r2SCAN meta-GGA gives CaLaRh2Ga4 in Amm2 an elastic constant (C11) of 102 GPa, an elastic constant (C12) of 99.1 GPa, an elastic constant (C13) of 45.1 GPa, an elastic constant (C22) of 152 GPa, an elastic constant (C23) of 55.1 GPa and an elastic constant (C33) of 86.6 GPa.